formula	symmetry	functional	energy of formation [eV per atom]	experiment
Ba5 O4 Te1	Cmcm	DFT-r2SCAN	-2.52	-
As2 Ba3 O8	R-3m	DFT-r2SCAN	-2.52	formation enthalpy = -819 kcal/mol, or -2.73 eV/atom (298 K)
As1 S3 Tl1	Immm	r2SCAN+rVV10	-0.19	-
H1 K4 O5 P1	P213	DFT-r2SCAN	-2.07	-
La2 O7 Si2	C2/m	DFT-r2SCAN	-3.43	-
Au3 Ca1 Cu4 O12	Im-3	DFT-r2SCAN	-0.71	-
Sb1 Te3 Tl3	P213	r2SCAN+rVV10	-0.28	-
F2 Mg1	P2/m	r2SCAN+rVV10	-3.77	F2 Mg1 (P42/mnm): formation enthalpy = -263.5 kcal/mol (single crystal, 298 K)
rock-salt MnN	Fm-3m	OFR2	-0.50	-
As5 H2 La6 O2	R-3m	r2SCAN+D4	-1.83	-
Cr1 Si1 Tb1	P4/nmm	DFT-r2SCAN	-0.59	-
Si1 Y1	Cmcm	r2SCAN+rVV10	-0.88	-